Crystal; Symmetry; System; Theory; Remark; Result
gaseous AlCl2(NEt2); -; name: dichloro(diethylamido)aluminium; binary-encounter-Bethe (BEB) theory on G0W0 levels//ωB97X-D3(BJ); not checked against measurements; "Maxwellian-averaged ionization rate coefficient at an electron temperature of 2 eV 4.6e-16 m³/s; Maxwellian-averaged ionization rate coefficient at an electron temperature of 3 eV 4.1e-15 m³/s; Maxwellian-averaged ionization rate coefficient at an electron temperature of 5 eV 2.9e-14 m³/s; Maxwellian-averaged ionization rate coefficient at an electron temperature of 10 eV 1.6e-13 m³/s"
a-Al2O3-coated a-InGaZnO4; -; "O atom (bonded to 1 H at 0.97 Å, 1 Zn at 2.15 Å and 2 In at 2.30 to 2.40 Å; bonded to the added H; 6.9 Å into the amorphous InGaZnO4 from the other interface) at an O vacancy with added 2 H (charge +2; 6.8 Å into the amorphous InGaZnO4 from the interface) in a stack"; HSE06 ΔSCF; "atoms' shifts narrowly missed their lab check; one small model of the interface; includes a wider rearrangement of the stack; atoms move off their sites"; oxygen 1s binding energy minus its average over the interior of the amorphous InGaZnO4 lacking the defect 2.00 eV
underdense amorphous InGaZnO4 of density 5.53 g/cm³; -; "nearest metal to an H on metal at an O vacancy holding one H (charge -1; with two electrons trapped on metals)"; LAK ΔSCF on r²SCAN geometries; "not checked against measurements; a learned potential made the glass; most sites may ionize in a larger cell; some sites include a lasting rearrangement of the glass; most sites are probably less stable than at charge +1"; dispersion (1 s.d.) of zinc 2p core-level shifts among the 8 such sites occupied by zinc 0.26 eV
cadmium-doped wurtzite ZnO (25% of cation sites); -; (0001) film with εxx = εyy = -1% in the film plane, one Zn36Cd12O48 SQS supercell, all dipoles reversed together via the layered hexagonal structure; r²SCAN+rVV10; -; "anion switching displacement relative to the cations (mean) 1.327 Å; average dynamical charge per anion along the switching path -1.98 e"
unsupported (-111) nanosheet comprising 6 cationic layers of m-ZrO2 (P21/c); -; no surface passivation, Dy incorporated mid-film on Zr sites, 2 per 44 Å² cell along with 1 oxygen vacancy; one-shot HSE06 on r²SCAN+rVV10 orbitals and geometries; "not checked against measurements; the k-mesh can miss a band edge; 4f levels left out"; "IP (surface with the higher vacuum level) 7.61 eV; ionisation energy on the lower-vacuum-level side 7.22 eV; EEA on the high-vacuum-level side of the film 2.89 eV; electron affinity χ at the face with the lower vacuum level 2.50 eV; computed bandgap energy (counting any surface states) 4.72 eV"
bare monoclinic ZrO2(001); -; ordered monolayer of the phosphonic acid C10H6F17O3P (R-PO(OH)2 → RPO3H* + H*, R = 1H,1H,2H,2H-perfluorodecyl, H* on a surface anion), 1.86 molecules per nm², 1 per cell; rev-vdW-DF2; "this kind of calculation missed its lab check; such tilts were far too large; protons moved, so the layer isn't quite the equation's product; includes a rearrangement of the surface; the reference surface relaxed to a lower form"; cant angle of the chains from the surface normal 63 deg
bare (100) face of MgO; -; "C atom (bonded to 3 H and C; one of 3 alike) of intact adsorbed GaEt3, coverage 0.71 × 10¹⁴ cm⁻²"; PBEsol ΔSCF on r²SCAN+rVV10 geometries; not checked against measurements; C 1s CLS (zero at C attached to 3 H and C in gas-phase Et3Ga) -1.21 eV
Ta2C (ditantalum carbide); P-3m1, trigonal; vacancy-mediated migration of Mg, substitutional on the Ta site, paired with V_Ta; optB86b-vdW on r²SCAN geometries; "not checked against measurements; activation energies built on it missed their lab check"; "in-plane migration barrier, (001) plane 3.59 eV; Em (3D), upper bound 6.21 eV; maximum saddle-point energy of the dopant-moving jumps, with the lowest dopant–vacancy pair as zero 2.63 eV"
Si2CN4; Aea2; Hf on C's site; hybrid DFT (HSE06); "spin-orbit coupling matters here, and is left out; less sure for a partly filled d or f shell; the host's gap may be too narrow"; "(+/0) thermodynamic transition level above the valence band edge 1.92 eV; (+/0) thermodynamic transition level below the conduction band edge 3.86 eV"
bilayer of WSiGeN4 (N-Si-N-W-N-Ge-N from the bottom) on WSi2N4 with its upper layer shifted 7/12 of the cell's long diagonal from AbBcBbA AbBcBbA stacking; -; sites lettered from the bottom, anions in capitals, strained to a common lattice, AbBcBbA BcCaCcB is at 1/3; r²SCAN+rVV10; not checked against measurements; "E_rel vs. AbBcBbA BcCaCcB stacking 7.44 meV per unit cell; van der Waals gap (distance between facing atomic planes) 3.039 Å; electrostatic potential difference (vacuum above minus vacuum below) -649.6 mV"
isolated Sn adatom at the B-type step (triangular microfacet) on Ti(0001); -; -; transition-state theory on PBEsol; "the same calculation in r2SCAN+rVV10 missed its lab check on barriers; the adatom is metastable, as it's lower once it enters or rearranges the surface; the program warned about an electronic state; only a scale, as the barrier is under 3 kT"; "terrace hopping rate per path at 250 °C 1e+11 s⁻¹; terrace hopping rate per path at 400 °C 2e+11 s⁻¹"
In-Zn-O in the amorphous phase (In:Zn at. ratio 1:2); -; "O atom (bonded to 2 In and 2 Zn; 3.48 Å from the defect) at two interstitial H from a split H2 (charge 0; as one H on metal and a hydroxyl; the metals nearest to either H are Zn at 1.6 Å, Zn at 2.4 Å, Zn at 2.4 Å, Zn at 2.5 Å and In at 2.6 Å)"; HSE06 on r²SCAN geometries; "such values missed their lab check; a learned potential made the glass"; NQCC C_Q for ¹⁷O 2.91 MHz
amorphous In-Ga-Zn-O (In:Ga:Zn = 1:4:1); -; "O atom (bonded to 3 Ga; 3.82 Å from the defect) at an O vacancy holding one H (charge -1; as H on metal; the missing O was bonded to 2 Ga and 1 Zn; nearest metals Ga at 1.3 Å, Ga at 1.7 Å, Zn at 2.1 Å, Ga at 3.0 Å and Ga at 3.5 Å)"; DFT (r2SCAN); "not checked against measurements; a learned potential made the glass; metals trap two of the electrons, and in HSE06 such forms are almost never as stable as charge +1; without the cell's charged background, about 0.2 eV higher per unit of positive charge; with the core hole its sign may differ"; "O 1s BE shift (initial state only) vs. mean O BE of the defect-free film 0.89 eV; initial-state O 1s core-level binding energy shift relative to the same atom in the defect-free structure 0.08 eV"
alpha-quartz silicon(IV) oxide; -; C_Si-Zr_Si pair, charge-state-specific ground-state geometry; hybrid DFT (HSE06); "the supercell may bias an open shell's anisotropy; it may have changed its form; not checked against measurements"; thermodynamic transition level ε(+1/0) relative to the valence band maximum under +2% biaxial strain in the (001) plane 1.555 eV
reaction Ir(MeCp)(cod)* → Ir(cod)* + (MeCp)* on Ir(211) precovered with 7.7 O per nm²; -; 1.82 nm² cell, cod: 1,5-cyclooctadiene; harmonic transition-state theory on RPBE//rev-vdW-DF2; "an adsorbed state may be short-lived; may be too fast, as any rise to the separated fragments isn't counted"; "log10 of the forward rate constant in s⁻¹ at 200 °C -12.9; log10 of the forward rate constant in s⁻¹ at 300 °C -8.8; log10 of the forward rate constant in s⁻¹ at 400 °C -5.9"
dangling bond on an N atom bonded to two Ga and one Al, near Si3N4/polar-Al0.25Ga0.75N interfaces; -; 0.8 Å into the Al0.25Ga0.75N from interface 2, the N face, (000-1), of Al0.25Ga0.75N against Si3N4, total charge 0, reaction: N-H + H′2 → N-H′ + HH′; r²SCAN+rVV10; "one path at one site in one model; not checked against measurements"; "E_rel of the initial state (ref. charge-neutral passivated site alone and free H2) 0.01 eV; product-state energy referenced to the isolated neutral passivated defect and gaseous H2 0.01 eV"